Simulation summary

formula  case  theory  remark  ⁷¹Ga quadrupole coupling C_Q (eQV_zz/h) [MHz]  quadrupolar asymmetry parameter η_Q
amorphous InGaZnO₄ cooled from the melt at 270 K/ps  Ga atom (bonded to 4 O; 1.55 Å from the defect) at an O vacancy (charge +2; the missing O was bonded to 1 In and 2 Ga; nearest metals Ga at 1.6 Å, Ga at 2.1 Å, In at 2.3 Å, In at 3.3 Å and Zn at 3.6 Å)  r²SCAN  such values missed their lab check; a learned potential made the glass; includes a lasting rearrangement of the glass  -14.5  0.50